Simulation summary

amorphous Zn55Sn31Ga9In5 oxide by r2SCAN (remark: a learned potential made the glass) => ε(0) 15.2
amorphous As24Ge5Se66S5 by r²SCAN+rVV10 (remark: a learned potential made the glass) => volumetric mass density 4.232 g/cm3, Young modulus 14.1 GPa, mean coordination number ⟨r⟩ 2.34, average distance between bonded atoms 2.393 Å, energy of formation -0.0386 eV per atom
Al$_2$O$_3$-Ta$_2$O$_5$-Sc$_2$O$_3$ glass (22 mol% Ta$_2$O$_5$ and 5 mol% Sc$_2$O$_3$, balance Al$_2$O$_3$) by r²SCAN with HSE06's shift (remark: a learned potential made the glass) => calculated Tauc optical gap 5.14 eV, refractive index n at λ = 633 nm 1.808
HfO$_2$-WO$_3$-La$_2$O$_3$ glass (30.5 mol% WO$_3$ and 13 mol% La$_2$O$_3$, balance HfO$_2$) by r²SCAN with HSE06's shift (remark: a learned potential made the glass) => calculated Tauc optical gap 4.23 eV, refractive index n at λ = 633 nm 2.054
Ge$_{32}$Se$_{15}$Sn$_{12}$Te$_{41}$ glass by r²SCAN+rVV10 (remark: a learned potential made the glass) => volumetric mass density 5.519 g/cm3, Young modulus 27.3 GPa, mean coordination number ⟨r⟩ 2.87, average distance between bonded atoms 2.728 Å, energy of formation -0.0608 eV per atom
Si$_{0.67}$N$_{0.19}$H$_{0.14}$ glass (ρ = 2.244 g/cm³) by r²SCAN+rVV10 (remark: a learned potential made the glass) => Young modulus 107 GPa, mean coordination number ⟨r⟩ 3.75, average distance between bonded atoms 2.146 Å, energy of formation -0.133 eV per atom, pressure P -1.2 GPa
Hf$_{0.85}$Ba$_{0.15}$O$_{1.85}$ glass by r²SCAN with HSE06's shift (remark: a learned potential made the glass) => calculated Tauc optical gap 5.56 eV, refractive index n at λ = 633 nm 2.010
ZrO$_2$-Ta$_2$O$_5$-Sc$_2$O$_3$ glass (22.1 mol% Ta$_2$O$_5$ and 7.8 mol% Sc$_2$O$_3$, balance ZrO$_2$) by r²SCAN+rVV10 (remark: a learned potential made the glass) => volumetric mass density 6.272 g/cm3, Young modulus 123 GPa, average coordination number of the cations 6.29, average distance between bonded atoms 2.083 Å, energy of formation -3.44 eV per atom